Simulation summary

HSE run on ZrPdSi (space group P31m) finished: DOS within ~0.4 eV of EF = 0.340 states/eV per atom
r²SCAN run on ScRhGe (space group Pnma, orthorhombic), Hf_Sc, 1 out of 8 finished: DOS within ~0.4 eV of EF = 0.439 states/eV per atom